At the r2SCAN+rVV10 on r2SCAN geometries level, one impact of a neutral 25 eV Xe atom on F-passivated 2×1 Si(100) surface with each dimer atom capped by a single F (normal incidence, b = 1.31 Å and 0.63 Å to Si atoms at 2.5 Å and 3.9 Å below the top respectively, Ts = 0 K) (remark: not checked against measurements; a longer run might end differently; one trajectory, not a mean) shows a ΔE_lasting = E(relaxed slab with Xe) + E(whatever left it, at rest) − E(untouched slab) − E(free Xe) of 10.63 eV.